Simulation summary

| formula | space group | theory | remark | total magnetic moment per atom [μ_B/atom] |
|---|---|---|---|---|
| tetragonal AgBaN | I4/mmm | r2SCAN+rVV10 | - | 0.00 |
| orthorhombic BaLuSSn | Cmcm | r²SCAN | - | 0.00 |
| rock-salt NTi | - | r²SCAN | - | 0.00 |
| rhombohedral LuNaTe2 | R-3m | r²SCAN | - | 0.00 |
| cubic IrLiLu2 | Fm-3m | r²SCAN | - | 0.00 |
| rhombohedral NdO2Rb | R-3m | r²SCAN | 4f moments left out | 0.00 |
| orthorhombic N2OTaY | Cmcm | r²SCAN | - | 0.00 |
| orthorhombic AuBaSn | Pnma | GGA-PBE | - | 0.00 |
| monoclinic As2Ta | C2/m | r2SCAN+rVV10 | - | 0.00 |
| tetragonal Cl2F2Sn | I4/mmm | r2SCAN+rVV10 | - | 0.00 |
| monoclinic Cd3Cl2O2 | P21/c | r²SCAN | - | 0.00 |
| rhombohedral I3SbZn3 | R3m | r2SCAN+D4 | - | 0.00 |